Crystal; System; Theory; Remark; Result
gas-phase ion-pair formation e⁻ + Si(NMe2)3(NEtMe) → Si(NMe2)3⁻ + NEtMe⁺ (rearranged) + e⁻; -; B2GP-PLYP-D3(BJ)//ωB97X-D3(BJ); not checked against measurements; E_th (thermochemical, 0 K) 8.44 eV
bare Cu(111); "reaction CH3O3S* → CH3O2S* + O* at a full inhibitor layer of methanesulfonic acid (bound by MeSO3H → CH3SO3* + ½ H2; 5.4 per nm²), 1.48 nm² cell"; transition-state theory on r2SCAN+rVV10; "this method missed its lab check on layers' densities and losses; other bonds change too; the products may lie far above their lowest places"; log10 of the back-reaction rate constant in s⁻¹ at 250 °C 4.4